DFT results

* NaSr2Pb2B3N6 in Fmmm: DFT-PBEsol enthalpy of formation -0.61 eV/atom
* PdPtAu7 in P-31m: DFT-r2SCAN enthalpy of formation -0.02 eV/atom
* Al3B4P5As2 in Imm2: DFT-r2SCAN enthalpy of formation -0.31 eV/atom
* ZrRhAs in P4/nmm: PET-OMat-S (machine-learned potential) enthalpy of formation -0.52 eV/atom
* Ta3V4 in I4/mmm: mBEEF (remark: doubtful: it includes the strain energy of another functional's geometry) enthalpy of formation 0.02 eV/atom
* Sr2Mg2ZnAu3Ga4 in Cm: DFT-r2SCAN enthalpy of formation -0.58 eV/atom
* RhCu2Al4 in Cmmm: rSCAN (remark: doubtful: it includes the strain energy of another functional's geometry) enthalpy of formation -0.53 eV/atom
* Cu2Ga4AsPSe4 in C222: DFT-r2SCAN enthalpy of formation -0.54 eV/atom
* stannic selenide (SnSe2) in I4/mcm: DFT-HSE06 (remark: doubtful: it includes the strain energy of another functional's geometry) enthalpy of formation -0.19 eV/atom; vs experimental value: SnSe2 (P-3m1): formation enthalpy -124.7 kJ/mol (298 K)
* SmYCo in Immm: DFT-PBEsol (remark: doubtful) enthalpy of formation -0.03 eV/atom
* Rb2K2Cd2SnSi in Amm2: MACE-MPA-0 (machine-learned potential) enthalpy of formation -0.08 eV/atom
* AlGa3Ge4O14 in P1: DFT-r2SCAN (remark: doubtful: it includes the strain energy of another functional's geometry) enthalpy of formation -2.07 eV/atom
* SrIn in Cmcm: MS1 enthalpy of formation -0.49 eV/atom
* cadmium metasilicate (CdSiO3) in R-3: SevenNet-0 (machine-learned potential) enthalpy of formation -2.01 eV/atom; vs experimental value: CdSiO3 (phase not stated): formation enthalpy -283.9 kcal/mol (298 K)
* C10H10Cl2HgN6O2 in P-1: r2SCAN+D3(BJ) enthalpy of formation -0.27 eV/atom
* Hf2Ta3Al6 in Cmmm: DFT-PBEsol enthalpy of formation -0.22 eV/atom
* VCd in P21/m: mBEEF (remark: doubtful: it includes the strain energy of another functional's geometry) enthalpy of formation 0.23 eV/atom
* TaRuP in Pnma: BLYP (remark: doubtful: it includes the strain energy of another functional's geometry) enthalpy of formation -0.53 eV/atom
* molybdenum hemicarbide (Mo2C) in Pnma: optB86b-vdW (remark: doubtful: it includes the strain energy of another functional's geometry) enthalpy of formation -0.16 eV/atom; vs experimental value: Mo2C (hexagonal, P63/mmc): formation enthalpy -11 kcal/mol
* CuFeCl3I in P1: DFT-HSE06 (remark: not the ground state; doubtful: it includes the strain energy of another functional's geometry) enthalpy of formation -0.86 eV/atom
* Eu2Pt6Si in C2/m: PET-OMat-S (machine-learned potential) enthalpy of formation -0.86 eV/atom
* Be2PbS3 in P-3m1: DFT-r2SCAN enthalpy of formation -0.48 eV/atom
* Ag2ZnSnS3Te in Cm, ordered, space group Cm, 67% unlike pairs: DFT-r2SCAN enthalpy of formation -0.39 eV/atom
* KNaTa2O6 in Amm2: r2SCAN+rVV10 enthalpy of formation -2.98 eV/atom
* Ba2RuZnN in P4/mmm: DFT-PBEsol enthalpy of formation -0.29 eV/atom
* LiScRhPt in F-43m: OFR2 enthalpy of formation -0.78 eV/atom
* Sr2HfNbO6 in P4/mmm: DFT-r2SCAN enthalpy of formation -3.41 eV/atom
* AgGa2PSe2 in I-4m2: DFT-r2SCAN enthalpy of formation -0.51 eV/atom
* Pb2MoO4 in I4/mmm: DFT (LDA) (remark: doubtful: it includes the strain energy of another functional's geometry) enthalpy of formation -1.72 eV/atom
* SrScS2 in R-3m: DFT-PBEsol enthalpy of formation -2.05 eV/atom
* Nb2S9 in C2/c: SCAN+rVV10 (remark: doubtful: it includes the strain energy of another functional's geometry) enthalpy of formation -0.74 eV/atom
* InAlPSb in P3m1: SCAN+rVV10 enthalpy of formation -0.21 eV/atom